compound  space group  case  theory  volume [Å³ per atom]
TaSnPtS6  P3m1  at 1 GPa  LDA  18.7